Calculated properties

r2SCAN+rVV10 predicts that the reaction HBr(g) → Br(surface) + 1/2 H2(g) on Mo(211) + 4.1 Br/nm² (adsorbed on the bare surface) (surface unit cell of 0.97 nm²) (remark: this method missed its lab check; r2SCAN+rVV10's magnetism here may be an artefact) has a mean reaction energy (from zero up to this coverage) of -2.82 eV.
r2SCAN on HSE06 geometries gives a defect pair of substitutional Ti on the Al site and substitutional Y on the Al site in wurtzite aluminum nitride (space group P6$_{3}$mc) (charge -1, spin 1, about Cs symmetry, nucleus: Al with 4 N at 1.84 to 1.90 Å, 3.15 Å from the atom with the most spin, mean of 2 alike) a quadrupole coupling eQVzz/h of ²⁷Al of -3.59 MHz and a net spin on the atom (in its Voronoi cell) of 0.009 electrons.
PBEsol on r2SCAN+rVV10 geometries predicts that an unsupported 5-cation-layer (111) slab cleaved from ferroelectric o-HfO$_{2}$ (Pca21) (polar axis c, 1 × (O²⁻ onto the positive side, O²⁻ off the negative side) per 45 Å² cell) (remark: not checked against measurements; includes the effect of the field from its faces' net charge) has an energy change from the bare film (per pair of charges put on the faces, negative if favorable) of 0.007 eV.
HSE gives a Ga vacancy with added H near the interface of pseudomorphic Al0.25Ga0.75N on GaN(0001) (4.2 Å into the Al0.25Ga0.75N from interface 1, the Ga face, (0001), of GaN against Al0.25Ga0.75N) (remark: one site in one model) a net spin moment (charge state -2) of 0.00 μB, a length of the H atom's shortest bond, to N (charge state -2) of 1.030 Å and an intrinsic atomic orbital (IAO) charge of the H atom (charge state -2) of 0.34 e.
r²SCAN gives an H atom (of a hydroxyl; nearest O at 0.978 and 1.79 Å; its O has Zn at 2.14 Å (which has 5 O), In at 2.18 Å (5 O), In at 2.36 Å (6 O), In at 2.50 Å (6 O)) at interstitial H (charge +1; as a hydroxyl; nearest metals In at 2.3 Å, In at 2.5 Å, In at 2.6 Å, Zn at 2.7 Å and In at 2.8 Å) in amorphous mixed oxide of indium, gallium and zinc in the atomic proportions 3:2:1 (remark: such values missed their lab check, which had only other elements; a learned potential made the glass) a quadrupole coupling C_Q of ²H of 0.247 MHz and a field-gradient asymmetry η of 0.07.
r2SCAN+rVV10 gives the (111) surface of CoSi$_{2}$, terminated by a Si-Co-Si trilayer and initially bare, after adsorbing 0.9 O per square nanometre (surface unit cell of 1.10 nm²) (remark: from a provisional projection) a mean O-Co ICOHP (added O bonded to 1 Co and 1 Si) of -2.47 eV, a mean O-Co bond order ICOBI (added O bonded to 1 Co and 1 Si) of 0.34, a mean O-Si ICOHP (added O bonded to 1 Co and 1 Si) of -9.70 eV and a mean O-Si bond order ICOBI (added O bonded to 1 Co and 1 Si) of 0.97.
rev-vdW-DF2//r2SCAN+rVV10 gives the etch reaction ScF3(s) + 3 Hdmae(g) → Sc(dmae)3(g) + 3 HF(g) (dmae = 2-dimethylaminoethoxide) of bulk ScF3 (space group Pm-3m) (remark: only r2SCAN+rVV10 has a lab check's verdict) an overall reaction energy per atom removed of 3.30 eV.
rev-vdW-DF2 gives the band of the O-H stretch of hydrogen-bonded OH bonded to two Al (the higher in wavenumber of 2 such; one mode per cell) at the reacting site after the step O-SiMe3* + AlMe3 → O-AlMe2* + SiMe4 (earlier: SiMe3(NMe2) binds at O-H and loses NMe2 as HNMe2) on hydroxylated α-Al$_{2}$O$_{3}$(0001) surface with 15.3 bridging OH groups per nm² (1.4 nm² supercell) (remark: such values missed their lab check in r2SCAN+rVV10; the product may have lower forms) a harmonic wavenumber of 3701 cm-1.
LAK on r2SCAN geometries predicts that Be-doped 3C-SiC (F-43m) with 6.25% of the Si sites substituted (3.0×10²¹ cm⁻³) (ordered doping, neutral -43m-symmetry centers, lattice parameters constrained to undoped r2SCAN values, excluding spin-orbit coupling) (remark: not checked against measurements; another form is close in energy, and other methods may prefer it) has a share of the conduction band edge on Be of 1.2 % and a spin splitting of the conduction band edge (minority minus majority) of -0.002 eV.
r2SCAN ΔSCF on r2SCAN+rVV10 geometries predicts that a C atom (in C13H17HfO; bonded to 3 C and Hf; one of 2 alike) of reacted Hf(MeCp)2Me(OMe) (split into C13H17HfO (on O) and CH3 (on Ru)) on Ru(0001)-p(2×2)-O (θ = 1/4, hcp sites) (adsorbed at an areal density of 0.57/nm²) (remark: not checked against measurements; other products may be lower) has a core-level C 1s binding-energy shift (relative to C bonded to 3 C and Hf in gaseous Hf(MeCp)2Me(OMe), after adding the adsorbate-free surface's work function) of -0.05 eV, an initial-state part of the C 1s shift (relative to C bonded to 3 C and Hf in gaseous Hf(MeCp)2Me(OMe), after adding the adsorbate-free surface's work function) of 1.49 eV and a final-state (screening) part of the C 1s shift (relative to C bonded to 3 C and Hf in gaseous Hf(MeCp)2Me(OMe), after adding the adsorbate-free surface's work function) of -1.54 eV.
RPBE//rev-vdW-DF2 predicts that the reaction Ta(N(CH3)2)4(NH)* + H* → Ta(N(CH3)2)3(NH)* + HN(CH3)2* on N-terminated ε-TaN(10-11) (remark: this method puts whole depositions too far uphill) has a reaction energy (each species adsorbed separately) of -1.78 eV.
HSE predicts that a defect pair of substitutional O on the N site and substitutional S on the N site in wurtzite gallium nitride (space group P6$_{3}$mc) (overall spin moment 1 μB when the defect charge is +1, 0 μB when it is 0) (remark: one charge is never the lowest (negative U); the pair isn't bound at some charges; one vibration describes it poorly; from an extrapolated curve; such barriers missed their lab check, and real ones can be far lower) has a Marcus capture barrier (electron capture at charge +1) of 0.16 eV and a Marcus capture barrier (hole capture at charge 0) of 0.72 eV.
HSE predicts that a C vacancy near the interface of SiO2 on the polar faces of 4H-SiC (model 3) (3.8 Å into the 4H-SiC from interface 1, the Si face, (0001), of 4H-SiC against SiO2, at a site bonded to 4 Si) (remark: one site in one model) has a net spin moment (charge state -1) of 1 μB, a shortest distance across the vacancy, Si-Si (charge state -1) of 2.56 Å and a largest Hirshfeld spin of one atom, on Si (charge state -1) of 0.20 μB.
optB88-vdW gives BN (space group P63/mmc) (layered hexagonal structure, in shear on (0001) along [1-100], other stresses relaxed) a true shear stress (at 1.4% shear strain) of 0.07 GPa, a true shear stress (at 3.5% shear strain) of 0.18 GPa, a true shear stress (at 5.2% shear strain) of 0.25 GPa, a true shear stress (at 6.1% shear strain) of 0.27 GPa, a true shear stress (at 7% shear strain) of 0.30 GPa and a true shear stress (at 8.8% shear strain) of 0.32 GPa.
r2SCAN+rVV10 gives one Ga atom on free-standing monolayer 1H-WS2 with two neighbouring empty S columns (where it lands) a Bader charge of Ga of 0.41 e, a Hirshfeld moment of Ga of 0.04 μB, a net spin moment of 1 μB, a shortest Ga-S distance of 2.65 Å and a shortest Ga-W distance of 2.85 Å.
r²SCAN gives an In atom (bonded to 5 O and 1 H; to 5 O without the defect; 2.03 Å from the defect) at interstitial H (charge -1; as H on metal; nearest metals Zn at 1.6 Å, In at 2.0 Å, Zn at 2.4 Å, Zn at 2.6 Å and Zn at 3.2 Å) in amorphous mixed oxide of indium, gallium and zinc in the atomic proportions 5:1:6 (remark: not checked against measurements; a learned potential made the glass; usually not the lowest form at this charge; includes a lasting rearrangement of the glass; without the cell's charged background, about 0.2 eV higher per unit of positive charge; with the core hole its sign may differ) an initial-state In 1s binding-energy shift (relative to its element's mean in the defect-free film) of -0.04 eV and an initial-state In 1s binding-energy shift (relative to the same atom without the defect) of -0.21 eV.
PBEsol ΔSCF on r2SCAN+rVV10 geometries gives a surface Ti atom (bonded to 8 Si, and to Cl and W of the adsorbate; level with the adsorbate-free surface's top heavy atom; one of 2 alike) beside reacted WCl5 (split into Cl4W (on Si and Ti) and Cl (on Ti)) on clean (001) face of TiSi$_{2}$ in the C54 structure (adsorbed at an areal density of 0.64/nm²) (remark: its lab check passed, but had no case like this; the thin slab distorts; the surface is metastable, as it has a lower form; other products may be lower) a core-level Ti 2p3/2 binding-energy shift (relative to the substrate's own line) of 0.64 eV.
r2SCAN+rVV10//rev-vdW-DF2 predicts that the reaction Ir(Cp)* → Ir(cyclo[CCHCHCHCH])* + H* on Ir(100) (remark: the same calculation in rev-vdW-DF2 missed its lab check) has an activation barrier from the adsorbed reactant of 1.29 eV.
transition-state theory on r2SCAN+rVV10 predicts that the reaction La-O + H2 → La-H + H-O of one molecule with one La-O bond in vitreous La$_{2}$Si$_{2}$O$_{7}$ (one representative scissile bond (2.53 Å), attacked La centre bound to 8 O, leaving-group O bound to 4 La at 93°, 103° and 111° to the scissile bond) (remark: not checked against measurements; a learned potential made the glass; other bonds change too; the search is unsure in glasses with a metal; no tunnelling or back reaction) has a log10 of the rate constant in s⁻¹ (once the molecule is beside the bond, 400 °C) of 1.0 and a log10 of the rate constant in s⁻¹ (once the molecule is beside the bond, 900 °C) of 6.0.
ωB97M-V/SMD//B3LYP-D4 predicts that the Ge–O bond-breaking reaction in aqueous OH⁻ etching of SiGe oxide, modeled by the Ge(OH)$_{3}$-OSiH$_{3}$ cluster (1 M etchant, 4 more waters treated explicitly, associative channel) (remark: this method missed its lab check) has a Gibbs energy of the reactant complex relative to the separated reactants (25 °C) of -10.0 kJ/mol, a Gibbs energy of the first transition state relative to the separated reactants (Ge-O forms, 25 °C) of 13.7 kJ/mol, a Gibbs energy of the first intermediate relative to the separated reactants (adduct, 25 °C) of 8.8 kJ/mol, a Gibbs energy of the second intermediate relative to the separated reactants (adduct, 25 °C) of -29.0 kJ/mol, a Gibbs energy of the third transition state relative to the separated reactants (Ge-O breaks, 25 °C) of -0.3 kJ/mol and a Gibbs energy of the product complex relative to the separated reactants (25 °C) of -20.3 kJ/mol.
PBEsol ΔSCF on r2SCAN+rVV10 geometries predicts that an N atom (bonded to 2 C and Si) of intact adsorbed SiH(NMe2)3 on pristine β-Si$_{3}$N$_{4}$(0001) (adsorbed at an areal density of 0.67/nm²) (remark: its lab check passed, but had no case like this; the surface is metastable, as it has a lower form; at best metastable, as a reacted form is lower) has a core-level N 1s binding energy (from the vacuum level of the adsorbate-free surface, calibrated to one measured line) of 404.91 eV and a core-level N 1s binding-energy shift (relative to the substrate's own line) of 2.10 eV.
r²SCAN gives an O atom (bonded to 1 Ga and 3 Zn; 3.61 Å from the defect) at an O vacancy (charge +2; the missing O was bonded to 1 In, 1 Ga and 1 Zn; nearest metals Zn at 1.8 Å, Ga at 2.0 Å, In at 2.6 Å, In at 3.3 Å and In at 3.4 Å) in amorphous mixed oxide of indium, gallium and zinc in the atomic proportions 3:1:2 (remark: such values missed their lab check; a learned potential made the glass; the structure isn't a minimum in HSE06) a quadrupole coupling C_Q of ¹⁷O of -3.16 MHz and a field-gradient asymmetry η of 0.27.
r2SCAN on r2SCAN+rVV10 geometries predicts that intact adsorbed SiH3(NEt2) on (101) surface of α-cristobalite SiO$_{2}$ with a single-silanol density of 4.9 nm⁻² (adsorbed at an areal density of 0.61/nm²) has a shift of the vacuum level by the adsorbate (relative to the adsorbate-free surface) of -0.40 eV.
binary-encounter-Bethe (BEB) theory on G0W0 levels//ωB97X-D3(BJ) predicts that gaseous HfCl3(StBu) (name: (tert-butanethiolato)trichlorohafnium) (remark: not checked against measurements) has a total electron-impact ionization cross section at 70 eV of 29.5 Å², a total electron-impact ionization cross section at 100 eV of 28.3 Å², a total electron-impact ionization cross section at 200 eV of 21.9 Å², a total electron-impact ionization cross section at 500 eV of 12.5 Å² and a total electron-impact ionization cross section at 1000 eV of 7.53 Å².